Simulation summary

r2SCAN ΔSCF on r2SCAN+rVV10 geometries run on dried amorphous SiO2, with strained, exposed Si and 1.4 free OH per nm², C atom (in CO2; bonded to 2 O, and to O of the surface) of reacted CO2 (inserted into a surface Si-O bond), coverage 0.69 per nm² (remark: not checked against measurements; one small patch, and a learned potential made the glass; the surface is metastable, as it has a lower form; other products may be lower; less sure, as electrons probably drifted into a level that the hole pulls down) finished: core-level C 1s binding-energy shift (relative to C bonded to 2 O in gaseous CO2) = -1.23 eV, final-state (screening) part of the C 1s shift (relative to C bonded to 2 O in gaseous CO2) = -1.99 eV